{"formula": "Pb2CN2BrCl", "sg": "Cm", "xc": "HSE", "calculated band gap [eV]": 3.19}